Computed values

adsorbate-free Si(001)-(2×1) with one C atom immediately below the reaction site, reaction GeH4(g) → GeH3* + H* (dissociative adsorption) at the two atoms of one dimer (bare Si and bare Si), lateral cell area of 2.36 nm² / r2SCAN+rVV10 (remark: this method missed its lab check on barriers; a barrierless path may exist) / activation barrier relative to the adsorbed state: 0.24 eV / ETS relative to separated reactants: -0.17 eV / activation energy of the reverse reaction: 2.39 eV / overall reaction barrier, maximum energy rise from any state to a subsequent state: 0.24 eV
FeO2 → FeO + O (gas phase) / r2SCAN-D4//ωB97X-D3(BJ) (remark: not checked against measurements; a ground state's spin is unsure) / bond dissociation energy (BDE) at 0 K: 4.60 eV
a-InGaZnO (In:Ga:Zn = 2:1:1), O atom (neighbours In at 2.08 Å (which has 5 O), In at 2.13 Å (6 O), In at 2.16 Å (5 O); 2.86 Å from the defect) at an O vacancy (charge 0; the missing O was bonded to 2 In and 2 Zn; nearest metals Zn at 1.6 Å, Zn at 1.9 Å, In at 2.1 Å, In at 2.5 Å and Ga at 3.4 Å) / r²SCAN (remark: not checked against measurements; a learned potential made the glass; with the core hole its sign may differ) / O 1s binding energy shift without final-state effects, relative to the O average in the defect-free film: 0.12 eV / ΔEB(O 1s, initial state) with respect to the same site in the defect-free cell: 0.29 eV
bare (010) surface of NiSi (space group Pnma, b < a and b < c), Cl atom (bonded to Si of the surface) of reacted PCl3 (split into Cl2P (on Ni and Si) and Cl (on Si)), adsorbate coverage of 0.89 per nm² / r2SCAN ΔSCF on r2SCAN+rVV10 geometries (remark: not checked against measurements; the thin slab distorts; the surface is metastable, as it has a lower form; other products may be lower) / Cl 2p3/2 XPS chemical shift referenced to Cl bonded to P in the free PCl3 molecule after addition of the adsorbate-free surface's work function: -3.02 eV / initial-state contribution to the Cl 2p3/2 core-level shift relative to Cl bonded to P in gas-phase PCl3, with the work function of the adsorbate-free surface added: -0.71 eV / Cl 2p3/2 core-level shift minus its initial-state part, both relative to Cl bonded to P in gas-phase PCl3 and with the adsorbate-free surface work function added: -2.31 eV